First-principles data

1. Ca3InSn3 in C2/m: r2SCAN resistivity times mean free path along worst axis 66.9 ×10⁻¹⁶ Ω m²
2. P2 Rb4 Se9 in C2/c: r2SCAN+rVV10 energy of formation -0.80 eV per atom
3. Al1 Cu1 Ga1 Sr1 in R3m: r2SCAN bulk modulus 56 GPa
4. C12H8Br2N4Ni in Pnnm: r2SCAN+rVV10 nearest neighbours (C–H) 1.08 Å, nearest neighbours (C–N) 1.16 Å, nearest neighbours (C–C) 1.38 Å, nearest neighbours (Ni–N) 2.08 Å, nearest neighbours (Ni–Br) 2.57 Å
5. Np1 O8 Rb1 V2 in C2/m: r2SCAN effective density of valence states at 300 K 1.4e+21 per cm³, distance to the next valence band of its spin 0.40 eV, distance to the valence top of the other spin 1.52 eV
6. Ir2 Pd1 V2 in P4/mbm: r2SCAN energy of formation -0.41 eV per atom
7. Ba2 Ga3 Rh2 in C2/m: r2SCAN unscreened plasma energy of free electrons 3.24 eV, least unscreened plasma energy over polarisations 2.70 eV, lowest plasmon 10.89 eV, plasmonic quality −ε1/ε2 at 633 nm 0.02, sunlight absorbed by an opaque piece 46 %, daylight through a 10 nm film 32 %
8. Ag1 Au2 F12 in P-1: HSE06 sizes of the largest moments within atomic spheres (Ag) 0.65 μB
9. Pt5 W1 in P-62m: r2SCAN mean interband ε2 from 800 to 2500 nm 60
10. MnCoAl5 in P4/mmm: r2SCAN states at the Fermi level 0.28 per eV per atom
11. Ge1 Pt2 Sc1 in Cmcm: r2SCAN field gradient Vzz (Sc) 2.34 ×10²¹ V/m², field gradient's asymmetry (Sc) 0.15, quadrupole coupling size (Sc) 12.4 MHz, highest NQR line (Sc) 2.66 MHz, field gradient Vzz (Ge) -4.86 ×10²¹ V/m², field gradient's asymmetry (Ge) 0.93
12. (PCl4)(ICl2) in P-421m: r2SCAN+rVV10 calculated band gap 2.43 eV